{"compound": "Sr2AuAs (strontium gold arsenide)", "space_group": "R-3m", "method": "PBEsol", "shear modulus (Hill average) [GPa]": 15.93, "Young's modulus (Hill average) [GPa]": 40.70, "energy relative to the Fm-3m structure [meV/atom]": 98.12, "Poisson's ratio (Hill average)": 0.278, "longitudinal speed of sound in a polycrystal [km/s]": 2.929, "transverse speed of sound in a polycrystal [km/s]": 1.625}
{"compound": "Ir2ZnGa", "space_group": "P4/mmm", "method": "MACE-MPA-0 (machine-learned potential)", "shear modulus (Hill average) [GPa]": 85.13, "Young's modulus (Hill average) [GPa]": 227.0, "elastic constant C11 [GPa]": 322.7, "elastic constant C12 [GPa]": 186.8, "elastic constant C13 [GPa]": 183.2, "elastic constant C33 [GPa]": 292.9}
{"compound": "Cs4Na2Li2Te3Se", "space_group": "Fmm2", "method": "PET-OMat-S (machine-learned potential)", "shear modulus (Hill average) [GPa]": 7.78, "Young's modulus (Hill average) [GPa]": 19.78, "highest zone-centre vibration of the computed cell [cm⁻¹]": 246.2, "energy of mixing from Cs2NaLiTe2 and Cs2NaLiSe2 in the P-4m2 structure [meV/atom]": 6.086, "Poisson's ratio (Hill average)": 0.272, "longitudinal speed of sound in a polycrystal [km/s]": 2.528}
{"compound": "SrGa2Ge2O8", "space_group": "P-3", "method": "SevenNet-l3i5 (machine-learned potential)", "shear modulus (Hill average) [GPa]": 29.73, "Young's modulus (Hill average) [GPa]": 79.23, "elastic constant C11 [GPa]": 136.1, "elastic constant C12 [GPa]": 72.71, "elastic constant C13 [GPa]": 46.91, "elastic constant C33 [GPa]": 113.0}